First-principles data

- Ge1 Mn7 N2 (#225), (210) slab: r²SCAN+rVV10 E_surf 1.66 J/m²